{"formula": "gas-phase dissociative ionization e⁻ + iBu → C3H6⁺ + CH3 + 2 e⁻", "case": "parent molecule: isobutyl radical", "xc": "r2SCAN-D4//ωB97X-D3(BJ)", "remark": "not checked against measurements", "0 K thermochemical threshold energy [eV]": 10.25}
{"formula": "gas-phase dissociative ionization e⁻ + HfCl3(OSiMe3) → HfCl3⁺ + OSiMe3 + 2 e⁻", "xc": "PBE0-D3(BJ)//ωB97X-D3(BJ)", "remark": "not checked against measurements", "0 K thermochemical threshold energy [eV]": 13.79}
{"formula": "gas-phase formation of the bare Li⁺ ion via e⁻ + Li(OH) → Li⁺ + OH + 2e⁻", "xc": "CCSD(T)//ωB97X-D3(BJ)", "remark": "not checked against measurements", "0 K thermochemical threshold energy [eV]": 9.80}
{"formula": "TiF₃(AsH₃)⁻ + F dissociation channel of electron attachment to an isolated TiF₄(AsH₃) molecule", "xc": "r2SCAN-D4//ωB97X-D3(BJ)", "remark": "not checked against measurements", "0 K thermochemical threshold energy [eV]": 5.00}